CH6N4O4 (P21/c), external pressure of 2 GPa | rVV10 (remark: doubtful) | mh* (harmonic average over directions): 2.223 m₀
C3H6N8 (P-1), external pressure of 1 GPa | r2SCAN+D3(BJ) (remark: doubtful) | mh* (harmonic average over directions): 2.984 m₀
Al5PAs3Sb (Imm2) | PBEsol (remark: doubtful) | mh* (harmonic average over directions): 0.260 m₀
CuGa2PS2 (I-4m2), uniaxial [001] strain of +4.5%, laterally clamped | revTPSS | mh* (harmonic average over directions): 0.293 m₀
LaYSn2Sb2O12 (P31m), +2.25% biaxial strain in the (0001) plane | r2SCAN (remark: doubtful) | mh* (harmonic average over directions): 3.361 m₀ | strain-induced change in total energy: 12.05 meV per atom
PbGe2H6 (C2/m) | r2SCAN (remark: doubtful: the gap is so narrow that the bands may be inverted) | mh* (harmonic average over directions): 0.150 m₀
LaTaN2O (Fmmm), under uniaxial strain of -1.5% in the [100] direction | r2SCAN | mh* (harmonic average over directions): 0.316 m₀ | strain-induced change in total energy: 3.532 meV per atom | uniaxial stress (tension positive): -5.586 GPa
FeTeCl7 (P1) | r2SCAN+D3(BJ) (remark: doubtful) | mh* (harmonic average over directions): 2.872 m₀